DD-PBE0 predicts that diffusion of the O self-interstitial along the (210) twin boundary in monoclinic HfO2 (charge state q = -2) (remark: the same calculation in r2SCAN missed its lab check; no finite-size charge correction; the two grains differ in potential) has a migration barrier Em, [001] direction of 1.12 eV, a migration energy barrier for the in-plane direction perpendicular to [001] of 1.81 eV and a lowest-direction migration energy relative to bulk of 0.88 eV.